DFT results

Formula	Symmetry	Case	Theory	Remark	Density of states within about 0.4 eV of the Fermi level [states/eV per atom]
Ni₂In₃	P-3m1, no. 164	Bi dopant on an In site (11-fold site), 1 of 18 replaced	r²SCAN	doubtful: the average over energy may be far from the value at the Fermi level itself, and can even change the other way	0.334
Ta₂Si (ditantalum silicide)	I4/mcm, no. 140	Cr dopant on a Si site, 1 of 8 replaced	r2SCAN-L	-	0.636